Computed values

| formula | space group | functional | result |
|---|---|---|---|
| trigonal Sr₃Cu₂Zn₂P₄ | No. 164 | r2SCAN+rVV10 | calculated density 4.78 g cm⁻³; decomposition energy ΔE_d (compound minus competing phases) -1 meV per atom; cohesive energy 3.78 eV/atom |
| Mn₂CrO₄ spinel | No. 227 | r2SCAN+U | calculated density 4.80 g cm⁻³; decomposition energy ΔE_d (compound minus competing phases) 217 meV per atom |
| hexagonal Rb₃FeO₃ | No. 176 | r²SCAN | calculated density 3.66 g cm⁻³; cohesive energy 3.63 eV/atom |
| monoclinic CaAlH₅ (calcium aluminum pentahydride) | No. 15 | r²SCAN | calculated density 1.70 g cm⁻³; decomposition energy ΔE_d (compound minus competing phases) 60 meV per atom; cohesive energy 2.79 eV/atom |
| hexagonal Zr₂AuAl₃ | No. 194 | r²SCAN | calculated density 7.24 g cm⁻³; decomposition energy ΔE_d (compound minus competing phases) -41 meV per atom; cohesive energy 4.95 eV/atom; Fermi-level density of states 0.51 per eV per atom |
| tetragonal GdCuAs₂ | No. 139 | r²SCAN | calculated density 8.08 g cm⁻³; decomposition energy ΔE_d (compound minus competing phases) 15 meV per atom; cohesive energy 4.32 eV/atom; Fermi-level density of states 0.20 per eV per atom |
| tetragonal LaMnFeSi₂ | No. 119 | r²SCAN | calculated density 5.80 g cm⁻³; cohesive energy 4.77 eV/atom; Fermi-level density of states 0.47 per eV per atom |
| α-Sr₂VO₄ | - | r2SCAN+U | calculated density 5.14 g cm⁻³; decomposition energy ΔE_d (compound minus competing phases) -10 meV per atom |
| rhombohedral MnSnS₃ | No. 161 | r²SCAN | calculated density 4.31 g cm⁻³; cohesive energy 3.74 eV/atom |
| cubic MgCrO₄ (magnesium chromate) | No. 216 | PBE | calculated density 1.62 g cm⁻³; decomposition energy ΔE_d (compound minus competing phases) 32 meV per atom; cohesive energy 5.15 eV/atom |
| hexagonal SrHgBi | No. 187 | r²SCAN | calculated density 8.19 g cm⁻³; cohesive energy 2.05 eV/atom; Fermi-level density of states 0.72 per eV per atom |
| LiAgTe | I4/mmm | r2SCAN+rVV10 | calculated density 4.15 g cm⁻³; decomposition energy ΔE_d (compound minus competing phases) 216 meV per atom; cohesive energy 2.85 eV/atom |